Calculated properties

At the r2SCAN molecular dynamics level, the recoil ejection of Cl from the surface of bare amorphous InGaZnO4 plus 3.4 HCl/nm² (kick along the outward normal to the Cl atom, which has 1 Cl-In bond to the surface and lies 0.01 Å below the highest atom, 1.16 nm² cell at 0 K, one trajectory after a recoil of 4.921 eV) (remark: the fragment may still share charge with the slab where its flight was stopped; a learned potential made the glass) shows a site-projected magnetic moment of the Cl (atomic spheres) at 10.3 fs of 0.00 μB, a site-projected magnetic moment of the Cl (atomic spheres) at 20.8 fs of 0.00 μB, a site-projected magnetic moment of the Cl (atomic spheres) at 34.3 fs of 0.00 μB, a site-projected magnetic moment of the Cl (atomic spheres) at 47.8 fs of 0.00 μB, a site-projected magnetic moment of the Cl (atomic spheres) at 64.3 fs of 0.00 μB and a site-projected magnetic moment of the Cl (atomic spheres) at 82.3 fs of 0.00 μB.